optB88-vdW gives Cd2HgSeTe2 (space group Imm2) an E_f of -0.32 eV/atom.

r2SCAN+D3(BJ)-ATM gives tetragonal K2InF5 (space group P4/mmm) an E_f of -2.91 eV/atom.

PET-MAD-S 1.6 (machine-learned potential) gives tetragonal BaZnGa3 (space group I-4m2) an E_f of -0.47 eV/atom.

GGA-PBEsol gives tetragonal LaZr2Ni (space group P4/mmm) an E_f of -0.08 eV/atom.

optB88-vdW gives KIrTe2 (space group P-3m1) an E_f of -0.49 eV/atom.

PET-OMat-S (machine-learned potential) predicts that tetragonal CsNa2SbS4 (space group I-42m) has an E_f of -0.85 eV/atom.

PET-OMat-S (machine-learned potential) gives BaTl2As2 (space group R-3m) an E_f of -0.41 eV/atom.

OFR2 predicts that orthorhombic Mg2Cd2HgTe5 (space group Imm2) (remark: doubtful: it includes the strain energy of another functional's geometry) has an E_f of -0.59 eV/atom.

rMS-RPBEl gives triclinic MgZn2SSeTe (space group P1) (remark: doubtful: it includes the strain energy of another functional's geometry) an E_f of -0.74 eV/atom.

MS2 predicts that YRhGe3 (space group I4mm) has an E_f of -0.71 eV/atom.

TM predicts that trigonal NbV2SiC4 (space group P3m1) (remark: doubtful: it includes the strain energy of another functional's geometry) has an E_f of 0.08 eV/atom.

r2SCAN+rVV10 predicts that rhombohedral Sc2Se2Te (space group R3m) has an E_f of -1.74 eV/atom.

MS-PBEl predicts that hexagonal Mg3Sc3Au2 (space group P-62m) has an E_f of -0.52 eV/atom.

optB86b-vdW gives rhombohedral SrCaRhGa (space group R3m) (remark: doubtful: it includes the strain energy of another functional's geometry) an E_f of -0.47 eV/atom.

MACE-MPA-0 (machine-learned potential) predicts that rhombohedral SrPd2Ga (space group R-3m) has an E_f of -0.70 eV/atom.

HSE predicts that tetragonal HfMo2VC4 (space group I4/mmm) (remark: doubtful: it includes the strain energy of another functional's geometry) has an E_f of -0.25 eV/atom.

PET-OMat-S (machine-learned potential) predicts that orthorhombic NbCoPd (space group Imm2) (remark: doubtful) has an E_f of -0.17 eV/atom.

SevenNet-l3i5 (machine-learned potential) gives monoclinic Sr2As2O2Te3 (space group C2/m) an E_f of -1.30 eV/atom.

PET-OMAD-S (machine-learned potential) predicts that tetragonal BaRh2AsP (space group I4mm) has an E_f of -0.93 eV/atom.

BEEF-vdW predicts that monoclinic InBiSb2Se2Te4 (space group Pm) has an E_f of -0.23 eV/atom.

GGA-PBEsol gives Ag3Ga2 (space group P-3m1) an E_f of 0.03 eV/atom.

r²SCAN gives cubic Mo6IrCu (space group Pm-3) (remark: doubtful: it includes the strain energy of another functional's geometry) an E_f of 0.03 eV/atom.

HSE predicts that tetragonal Ti3WRu4 (space group P4/mmm) (remark: doubtful: it includes the strain energy of another functional's geometry) has an E_f of -0.69 eV/atom.

GGA-PBEsol predicts that tetragonal RuGa3 (space group P42/mnm) has an E_f of -0.37 eV/atom.